{"compound": "orthorhombic Sr3Pd4Bi4", "space_group": "No. 71", "method": "r2SCAN+rVV10", "mean Bader charge (Sr) [e]": 1.43, "mean Bader charge (Pd) [e]": -0.70, "mean Bader charge (Bi) [e]": -0.37}
{"compound": "tetragonal Sr2MnPt3Sn4", "space_group": "No. 115", "method": "r2SCAN meta-GGA", "mean Bader charge (Sr) [e]": 1.43, "mean Bader charge (Mn) [e]": 0.48, "mean Bader charge (Pt) [e]": -1.39, "mean Bader charge (Sn) [e]": 0.21}
{"compound": "Co5Ir", "space_group": "Pmmn", "method": "r2SCAN meta-GGA", "mean Bader charge (Co) [e]": 0.17, "mean Bader charge (Ir) [e]": -0.85}
{"compound": "trigonal Cs3Li2ScBr8", "space_group": "No. 164", "method": "r2SCAN+rVV10", "mean Bader charge (Cs) [e]": 0.86, "mean Bader charge (Li) [e]": 0.90, "mean Bader charge (Sc) [e]": 1.93, "mean Bader charge (Br) [e]": -0.79}
{"compound": "orthorhombic La3Ni4In4", "space_group": "No. 71", "method": "r2SCAN meta-GGA", "mean Bader charge (La) [e]": 1.33, "mean Bader charge (Ni) [e]": -0.85, "mean Bader charge (In) [e]": -0.15}
{"compound": "monoclinic K3CuZn2F9", "space_group": "No. 12", "method": "r2SCAN+U", "mean Bader charge (K) [e]": 0.90, "mean Bader charge (Cu) [e]": 1.45, "mean Bader charge (Zn) [e]": 1.52, "mean Bader charge (F) [e]": -0.80}
{"compound": "monoclinic PtAu2Zn3", "space_group": "No. 15", "method": "r2SCAN meta-GGA", "mean Bader charge (Pt) [e]": -0.76, "mean Bader charge (Au) [e]": -0.50, "mean Bader charge (Zn) [e]": 0.59}
{"compound": "tetragonal Sc2HfGaC", "space_group": "No. 123", "method": "r2SCAN meta-GGA", "mean Bader charge (Sc) [e]": 1.52, "mean Bader charge (Hf) [e]": 1.37, "mean Bader charge (Ga) [e]": -2.03, "mean Bader charge (C) [e]": -2.39}
{"compound": "orthorhombic TlFeUSe3", "space_group": "No. 63", "method": "r2SCAN+rVV10", "mean Bader charge (Tl) [e]": 0.61, "mean Bader charge (Fe) [e]": 0.69, "mean Bader charge (U) [e]": 1.80, "mean Bader charge (Se) [e]": -1.03}
{"compound": "tetragonal Ta2VAu2", "space_group": "No. 139", "method": "r2SCAN meta-GGA", "mean Bader charge (Ta) [e]": 0.63, "mean Bader charge (V) [e]": 0.42, "mean Bader charge (Au) [e]": -0.84}
{"compound": "Hf6RhIr5", "space_group": "C2/m", "method": "r2SCAN meta-GGA", "mean Bader charge (Hf) [e]": 1.77, "mean Bader charge (Rh) [e]": -1.11, "mean Bader charge (Ir) [e]": -1.90}
{"compound": "orthorhombic URe2", "space_group": "No. 63", "method": "r2SCAN meta-GGA", "mean Bader charge (U) [e]": 1.18, "mean Bader charge (Re) [e]": -0.59}
{"compound": "tetragonal Y4IrAu3", "space_group": "No. 123", "method": "r2SCAN meta-GGA", "mean Bader charge (Y) [e]": 1.72, "mean Bader charge (Ir) [e]": -1.94, "mean Bader charge (Au) [e]": -1.65}
{"compound": "monoclinic Y5MgS6", "space_group": "No. 12", "method": "r2SCAN meta-GGA", "mean Bader charge (Y) [e]": 1.72, "mean Bader charge (Mg) [e]": 1.72, "mean Bader charge (S) [e]": -1.72}
{"compound": "monoclinic As4O5Cl2", "space_group": "No. 14", "method": "r2SCAN+rVV10", "mean Bader charge (As) [e]": 1.80, "mean Bader charge (O) [e]": -1.21, "mean Bader charge (Cl) [e]": -0.56}
{"compound": "monoclinic CrTe2I", "space_group": "No. 12", "method": "r2SCAN+rVV10", "mean Bader charge (Cr) [e]": 1.03, "mean Bader charge (Te) [e]": -0.28, "mean Bader charge (I) [e]": -0.47}